substitutional P at the Al site of the Σ5 (310)[001] symmetric tilt grain boundary in CsCl-type NiAl, one impurity atom per 0.78 nm² by PBEsol (remark: not checked against measurements) → segregation energy at the most stable site, relative to a substitutional site in bulk NiAl (negative = favorable segregation) -0.72 eV